DFT results

With DFT-PBEsol, we obtain for an ordered Cd0.5Hg0.5S0.5Se0.5(1 0 0) slab (No. 31) (4.2 Å film) an E_vac − E_CBM of 3.97 eV. Calculations on MgCd3Zn2Te5Se (No. 8) with DFT-PBEsol yield a hole effective mass (harmonic mean over directions) of 0.223 m_e and a mixing energy relative to MgCd3Zn2Se6 and MgCd3Zn2Te6 in the Cm structure of 20.89 meV per atom.